First-principles data

fluorite-type strontium dichloride, under biaxial strain of -1% in the (001) plane by r2SCAN+D3(BJ)-ATM → static dielectric constant 6.9 [lab value: unstrained SrCl2 (Fm-3m): static permittivity = 9.19 (298 K)]
wurtzite boron nitride, under biaxial strain of +1% in the (0001) plane by PBE → static dielectric constant 6.9 [lab value: unstrained BN (phase not stated): static permittivity = 7.1]
Al$_2$BiScO$_6$ (space group No. 146), +0.8% axial strain in the [0001] direction by PBE → static dielectric constant 28.2
lithium iodate (LiIO$_3$) (space group No. 173), +2% axial strain in the [0001] direction by PBEsol → static dielectric constant 8.7 [lab value: unstrained LiIO3 (P63): static permittivity = 6.6 (for longitudinal-wave transducer element)]